DFT results

Compound & Method & d$_{TS}$(ad–Zn), shortest, lowest-barrier hop [Å] & Elevation above the unadsorbed surface's outermost atom at the activated state of the easiest hop [Å] & Bader charge at the saddle point for the most favorable hop [e] & abs(m$_{s}$) of the adatom from Hirshfeld partitioning, saddle point of the lowest-barrier hop [μB] \\
\hline
Bi adatom on Zn(0001) & r2SCAN+rVV10 & 2.70 & 2.21 & -0.15 & 0.00 \\